First-principles data

Formula, Symmetry, Theory, Remark, ΔH_mix relative to ZnGeCS (P3m1) and ZnSiCS (P3m1) [meV/atom]
Zn3Si2GeC3S3, P31m, HSE06, doubtful: it includes the strain energy of another functional's geometry, -5.033